MeNCH2 adsorbed on bare Cu(111) (coverage 1.14 per nm², intact) was studied in r2SCAN+rVV10, where its E_def(surface) equals 0.10 eV, its adsorbate distortion energy equals 0.01 eV, its adsorbate-surface interaction energy E_int at the adsorbed geometry equals -1.07 eV and its E_ads,nl (nonlocal dispersion part of the adsorption energy) equals -0.29 eV.